{"formula": "gaseous [Sc(OMe)3]2", "xc": "PBE0-D3(BJ)", "shortest Sc-O distance (centre to ligand) [Å]": 1.869, "longest Sc-O distance (centre to ligand) [Å]": 2.074, "intrinsic atomic orbital charge on the central Sc [e]": 1.39, "Bader charge on the central Sc [e]": 2.11, "distance between the two central atoms [Å]": 3.181}